Computed values

r2SCAN meta-GGA gives Al5Sb3Te3 (space group Cm) a density of 4.34 g/cm³, an energy above competing phases of 23 meV/atom and a cohesive energy of 3.33 eV/atom. r2SCAN meta-GGA predicts that ordered CdTe0.75S0.25 (space group R3m) has a density of 5.50 g/cm³, an energy above competing phases of 38 meV/atom and a cohesive energy of 2.35 eV/atom. r²SCAN+rVV10 gives CePa2O7 (space group Immm) a density of 9.98 g/cm³, an energy above competing phases of 123 meV/atom and a cohesive energy of 7.53 eV/atom. r2SCAN meta-GGA gives Y3Ag4Sn4 (space group Immm) a density of 7.63 g/cm³, an energy above competing phases of 2 meV/atom, a cohesive energy of 3.90 eV/atom and a states at Fermi level of 0.21 per eV per atom.